DFT results

MoCr3O8 in P2/m, -1.6% uniaxial strain along [001]; DFT (PBE); net spin moment 0.6 μ_B/atom
TiTaRuCo₅ in Pmm2, orthorhombic, +1% biaxial strain in the (100) plane; DFT (PBEsol); D(E) averaged from about 0.2 eV below to about 0.2 eV above EF 1.155 states/eV per atom; ΔE vs. the undeformed cell 2.508 meV/atom; avg. in-plane stress (+ = tension) 3.561 GPa